the (111) antiperovskite La₃InO surface (Pm3̄m) was studied in r²SCAN+rVV10, where its γ_surf equals 1.18 J/m^2.
Be2PN3 (Cmc21) was studied in DFT-r2SCAN, where its computed smallest direct gap equals 5.71 eV.
Within DFT-PBEsol, YAgBi2 (P4/nmm) is found to have a 300 K resistivity of 8-nm-wide square nanowires calculated with spin-orbit interaction of 66.9 micro-ohm cm.
Within DFT-r2SCAN, the (011) surface of CaAuSn (Imm2) is found to have a γ_surf of 0.69 J/m^2.
Within DFT-HSE06, orthorhombic tin vanadium oxide SnVO₄ (Cmmm) is found to have a HSE06 IIR of the most intense line of 2471 km/mol per formula unit, a HSE06 total integrated infrared absorption intensity per unit volume of 134.46 km/mol per Å³, a HSE06-calculated ratio of the strongest infrared line's strength to the summed strength of all lines of 28 % and a maximum phonon frequency ω_max at Γ (HSE06, no NAC) of 809 cm⁻¹.
Within r²SCAN+rVV10, Ba2ZrS4 (P42/ncm) is found to have an atomic volume of 27.7 Å³ per atom.
Within DFT-r2SCAN, Ti6AlSi (P-6m2) is found to have a crystallographic density Dx of 4.44 g/cm3, a ΔE vs. competing phases of 34 meV atom⁻¹, an E_coh of 4.93 eV per atom and a DOS(EF) of 0.61 per eV per atom.
ZrPd2 (I4/mmm) was studied in Meep, on r²SCAN, where its wire-grid polarizer extinction ratio at 365 nm equals 48.7 dB and its WGP transmission T (λ = 365 nm) equals 60 %.
the (111) tetragonal zirconium niobium silicide Zr₂NbSi₂ surface (P4/mbm) was studied in DFT-r2SCAN, where its γ_surf equals 2.28 J/m^2.
triclinic MgNi₃B₄O₁₀ (P1) was studied in r²SCAN+U, where its modulus of elasticity in shear equals 63 GPa and its modulus of elasticity equals 166 GPa.
monoclinic Y₆As₅S (C2/m) was studied in r²SCAN with the coupling to phonons, where its electronic specific heat coefficient γ calculated with r2SCAN equals 5.41 mJ/(mol K²).
rhombohedral potassium lanthanum telluride KLaTe₂ (R3̄m) was studied in DFT-r2SCAN, where its total magnetic moment per atom equals 0.00 μB per atom.
Within strained cells' levels (r²SCAN, without spin-orbit coupling), tetragonal lithium indium aluminum selenide Li₂InAlSe₄ (I4̄) is found to have an electron deformation potential of 2.2 eV.
orthorhombic Sc₅AsSe₄ (Immm) was studied in anisotropic Eliashberg theory in r²SCAN, where its anisotropic Migdal–Eliashberg critical temperature Tc calculated with r²SCAN equals 3.5 K.
orthorhombic iron oxide Fe₃O₄ (Imma) was studied in r²SCAN+U, where its magnetization equals 0.62 T. As measured, Fe3O4 (magnetite, Fd-3m) has a saturation magnetisation of 0.6 T (saturation).
orthorhombic In₅P₃S₃ (Pmm2) was studied in derived from AMSET without the carriers' screening of phonons (r²SCAN's bands fitted to HSE06's, with spin-orbit coupling), and from the phonons' Boltzmann equation (r²SCAN), where its figure of merit zT at 900 K and optimal electron doping, with κl scaled from its 300 K value equals 0.214.
monoclinic Tb₂C₂Te (C2/c) was studied in DFT-r2SCAN, where its MFP below which phonons contribute 50% of κ_lat at 300 K (r²SCAN, BTE) equals 11.3 nm and its 4ph scattering rate Γ_4ph normalised by the total rate for heat-carrying modes at 300 K (BTE with r2SCAN force constants) equals 12.1 %.
monoclinic Mg₂Te₃O₈ (C2/c) (wavelength: 248, thickness: 2000, diameter: 80, bias: 5, gap: HSE06, bands: semilocal, shift: 0.3) was studied in a photodiode's simulation (drift-diffusion from r²SCAN and HSE06, with an input set by hand) (remark: with an input set by hand; for evenly absorbed light, since the calculation absorbs none), where its bandwidth (BW) as a photodiode equals 0.64 GHz and its saturation photocurrent per unit area equals 264.6 A/cm².
Within r²SCAN+rVV10, the (011̄8) rhombohedral CdAlSbTe surface (R3m) is found to have a γ_surf of 0.55 J/m^2.
Within DFT-r2SCAN, tetragonal platinum tin oxide PtSnO₄ (I4₁md) is found to have a B0 of 228 GPa.
Within r²SCAN+U+rVV10, monoclinic Ti₂Si₂O₇ (C2/m) is found to have a total magnetic moment per atom of 0.00 μB per atom.
Ba3MgTa2O9 (P-3m1) was studied in DFT-r2SCAN, where its formation energy equals -3.32 eV per atom.
tetragonal Pa₂Os intermetallic (I4/mcm) was studied in r²SCAN+rVV10, where its formation energy equals -0.27 eV per atom.
Within DFT-r2SCAN, the (001) facet of orthorhombic NbNi₃ intermetallic (Pmmn) (non-spin-polarized) is found to have a work function of 4.84 eV.